When VMg2O3 [No. 8] is calculated with r2SCAN+U, the density ρ is 4.27 g/cm^3 and the formation energy ΔE_cp relative to the most competing phases is 6 meV per atom. When SnCuW2 [No. 166] is calculated with r2SCAN meta-GGA, the density ρ is 12.89 g/cm^3, the formation energy ΔE_cp relative to the most competing phases is 92 meV per atom, the cohesive energy is 5.68 eV atom⁻¹ and the density of states at the Fermi level is 0.39 per eV per atom. When Na3Os5Pb2 [P-3m1] is calculated with r2SCAN meta-GGA, the density ρ is 10.84 g/cm^3, the formation energy ΔE_cp relative to the most competing phases is 97 meV per atom, the cohesive energy is 4.98 eV atom⁻¹ and the density of states at the Fermi level is 0.55 per eV per atom. When GaCr2Ge [No. 123] is calculated with r2SCAN meta-GGA, the density ρ is 6.68 g/cm^3, the formation energy ΔE_cp relative to the most competing phases is 94 meV per atom, the cohesive energy is 3.41 eV atom⁻¹ and the density of states at the Fermi level is 0.55 per eV per atom.